tetragonal CsNaH2I4 (#97) by MS0 => formation energy per atom -0.8 eV/atom
monoclinic CsVTe2 (#15) by vdW-DF-cx (remark: doubtful: it includes the strain energy of another functional's geometry) => formation energy per atom -0.6 eV/atom
orthorhombic TaTi3C2Si2 (#25) by r2SCAN => formation energy per atom -0.3 eV/atom
cubic Ba2AuAs (#225) by RPA@r2SCAN => formation energy per atom -1.1 eV/atom